First-principles data

Q: What does GGA-PBEsol give for AgFe2SnSe6 (space group P-1)?
A: The computed band gap is 0.00 eV.

Q: What does r2SCAN, against HSE06's band edges give for Li incorporated on the Be sublattice in tetragonal BeCN<sub>2</sub> (space group I-4m2, tetragonal)?
A: The defect's deepest level, from the nearer band edge is 1.01 eV, the defect's acceptor level, above the valence-band top is 1.01 eV, the defect's classical barrier to capture is 6.11 eV and the peak energy of the acceptor's emission is 3.49 eV.

Q: What does r2SCAN+rVV10 give for Gd3NSe3 (space group Pnma)?
A: The volume is 23.5 Å³ per atom.

Q: What does r2SCAN+rVV10 give for the (011) surface of NiIrGe2 (space group Pmc21) (no spin)?
A: The surface energy is 1.85 J/m².

Task: estimate the r²SCAN result for rhombohedral HgO<sub>4</sub>U (space group R-3m, rhombohedral).
Answer: magnetic moment 0.00 μB per atom

Task: estimate the r²SCAN result for rhombohedral Al<sub>2</sub>B<sub>6</sub>Co<sub>14</sub>Ni<sub>6</sub>Y (space group R3m, rhombohedral).
Answer: magnetic moment 0.73 μB per atom

Q: What does r2SCANh give for TlTaF6 (space group P2/c)?
A: The volume is 16.9 Å³ per atom.

Task: estimate the r2SCAN+rVV10 result for the (021) surface of BiRh3Te2 (space group Cmcm).
Answer: work function 4.50 eV

Q: What does r2SCANh give for rhombohedral Ca<sub>3</sub>CuGa<sub>2</sub>P<sub>3</sub>S (space group R3m, rhombohedral)?
A: The formation energy is -1.21 eV per atom.

Task: estimate the r²SCAN result for the (11-23) hexagonal HfRe<sub>4</sub>Y surface (space group P6<sub>3</sub>mc, hexagonal).
Answer: surface energy 2.87 J/m²

Q: What does r²SCAN give for monoclinic Ca<sub>15</sub>GeNaO<sub>64</sub>Y<sub>31</sub> (space group Cm, monoclinic)?
A: The formation energy is -3.56 eV per atom.

Task: estimate the an optimally tuned hybrid (PBE-based) result for monoclinic S<sub>14</sub>Ti<sub>3</sub>Tl<sub>4</sub> (space group C2/c, monoclinic).
Answer: tuned share of exact exchange at short range 22.2 % and spread of the Wannier function that it's tuned on 2.80 Å²

Q: What does r2SCAN+rVV10 give for the (100) orthorhombic B<sub>2</sub>C<sub>4</sub>CsN surface (space group Amm2, orthorhombic)?
A: The work function is 1.25 eV.

Q: What does r²SCAN give for tetragonal Ag<sub>3</sub>Fe<sub>3</sub>Ga<sub>2</sub>Se<sub>8</sub> (space group P-4, tetragonal)?
A: The magnetic moment is 0.00 μB per atom.

Task: estimate the r²SCAN result for YZrOs4 (space group P63mc).
Answer: computed band gap 0.00 eV

Q: What does HSE give for cubic Mg<sub>2</sub>S<sub>3</sub>Se<sub>5</sub>Sn<sub>3</sub> (space group P2<sub>1</sub>3, cubic)?
A: The computed band gap is 1.41 eV.

Task: estimate the r²SCAN result for interstitial He in Y2Sc2Zr3Ta4C8 (space group C2/m).
Answer: binding energy of one added He atom -0.70 eV, volume that one added He atom takes up 3.5 Å³ and change of the cell's net moment with one He atom added 0.00 μB

Task: estimate the HSE result for tetragonal Mg<sub>2</sub>O<sub>7</sub>Zn<sub>5</sub> (space group I4/mmm, tetragonal).
Answer: formation energy -1.81 eV per atom

Task: estimate the r²SCAN result for monoclinic AuCu<sub>5</sub>Na<sub>9</sub>Pt<sub>14</sub>Rb (space group C2/m, monoclinic).
Answer: formation energy -0.32 eV per atom

Q: What does r2SCANh give for Li4RhTa7O22 (space group C2)?
A: The computed band gap is 1.56 eV.

Q: What does r²SCAN give for wurtzite-stannite CdCu<sub>2</sub>Se<sub>4</sub>Si?
A: The bulk modulus is 66 GPa.

Task: estimate the GGA-PBEsol result for tetragonal Hf<sub>2</sub>N<sub>2</sub>Te (space group I4/mmm, tetragonal).
Answer: volume 16.7 Å³ per atom

Q: What does r²SCAN give for trigonal Al<sub>4</sub>NaPt<sub>2</sub> (space group P-3m1, trigonal)?
A: The formation energy is -0.79 eV per atom.

Q: What does r²SCAN give for the (100) spinel hafnium(IV) nitride surface?
A: The surface energy is 1.36 J/m².

Task: estimate the r²SCAN result for the (101) surface of Gd2Zr2O7 (space group Amm2).
Answer: surface energy 0.98 J/m²

Q: What does r²SCAN give for Ca5Tc6O24 (space group C2)?
A: The volume is 13.5 Å³ per atom.

Task: estimate the r²SCAN result for rhombohedral Hf<sub>4</sub>KN<sub>5</sub> (space group R-3m, rhombohedral).
Answer: formation energy -1.71 eV per atom

Q: What does r²SCAN give for SiC (space group Cmc21)?
A: The shear modulus is 189 GPa and the Young's modulus is 443 GPa.
In the lab, SiC (4-layer polytype, P63mc) shows a Young's modulus of 405 GPa (ceramic, mixed 4H/6H, powder with 3.36 wt% O, 3.15 g/cm3). In the lab, SiC (phase not stated) shows a shear modulus of 170 GPa (ceramic, sintered plate, average of nine points, ultrasonic pulse-echo).

Task: estimate the r²SCAN result for hexagonal AlO<sub>5</sub>ScZn<sub>2</sub> (space group P6<sub>3</sub>/mmc, hexagonal).
Answer: volume 11.0 Å³ per atom

Q: What does r²SCAN give for monoclinic Al<sub>3</sub>O<sub>7</sub>P (space group P2<sub>1</sub>/c, monoclinic)?
A: The volume is 9.8 Å³ per atom.

Q: What does r²SCAN give for orthorhombic C<sub>4</sub>Hf<sub>9</sub>N<sub>6</sub> (space group Cmcm, orthorhombic)?
A: The bulk modulus is 242 GPa.

Task: estimate the RPBE result for the (010) surface of Ca2TaN3 (space group C2/c).
Answer: adsorption energy of H by RPBE 0.00 eV